Ni–CO bond cleavage in adsorbed Ni(CO), giving Ni* + CO*, on Ni/Si-terminated NiSi(111) by RPBE//rev-vdW-DF2 => Ea from the adsorbed reactant 1.40 eV
the reaction AlCl3I* → AlCl3* + I* on Al/Sc-terminated Al3Sc(111) by r2SCAN+rVV10//rev-vdW-DF2 (remark: the same calculation in rev-vdW-DF2 missed its lab check) => Ea from the adsorbed reactant 0.19 eV